{"formula": "CsCl-type RuAl Σ3 (112)[1-10] symmetric tilt boundary with Mn replacing Ru", "case": "2.29 solutes per nm² of boundary", "xc": "DFT (LDA)", "manganese solute magnetic moment [Bohr magnetons]": 2.87}
{"formula": "Mn at the Σ9 (221)[1-10] symmetric tilt grain boundary in fcc Cu", "case": "substituting for Cu, 1.3 solute atoms per nm²", "xc": "DFT-PBEsol", "manganese solute magnetic moment [Bohr magnetons]": 3.68}
{"formula": "Mn substituting for Mo at the (112)[1-10] symmetric tilt grain boundary in C11b MoSi2", "case": "2.44 solute atoms per nm²", "xc": "DFT-PBEsol", "remark": "the functionals differ on the solute's moment", "manganese solute magnetic moment [Bohr magnetons]": 0.63}
{"formula": "Mn at the Σ5 (210)[001] symmetric tilt grain boundary in fcc Rh", "case": "substituting for Rh, 1.24 solute atoms per nm²", "xc": "DFT-PBEsol", "manganese solute magnetic moment [Bohr magnetons]": 3.62}
{"formula": "Mn on the Ti sublattice at the (011) twin in C54 TiSi2", "case": "0.88 solute atoms per square nanometre, a-axis shortest, c-axis longest", "xc": "DFT-PBEsol", "remark": "the solute's site lies off the boundary plane; the functionals differ on the solute's moment", "manganese solute magnetic moment [Bohr magnetons]": 0.00}
{"formula": "Mn at the (10-11)[1-210] symmetric tilt grain boundary in hcp Ru", "case": "substitutional (Ru replaced), solute loading 2.53 atoms per nm²", "xc": "DFT-r2SCAN", "remark": "the functionals differ on the solute's moment", "manganese solute magnetic moment [Bohr magnetons]": 2.95}